* AgFeF4 (Cmcm), Mn substituting for Fe, 1 in 6: HSE12s (remark: not the ground state) calculated widest gap near the Fermi level 4.262 eV, calculated gap between filled and empty levels 4.262 eV, net spin moment of the cell 29 μB, largest spin moment on one atom 4.344 μB
* intermetallic Sc2HfIn (P4/mmm, tetragonal), Zr dopant on a Sc site, substituted fraction x = 1/16: GAM (remark: doubtful: it includes the strain energy of another functional's geometry) substitution energy 0.16 eV
* palladium silver fluoride (PdAg2F5) (P-1, triclinic), neutral missing Ag atom, vs. pure elements, 32 atoms/cell: SevenNet-0+D3(BJ) (machine-learned potential) defect formation energy 0.67 eV
* ordered Nb3In0.25Al0.75 (Pmmm, orthorhombic), neutral missing Al atom (site 2 of 2), vs. pure elements, 32 atoms/cell: r²SCAN defect formation energy 4.13 eV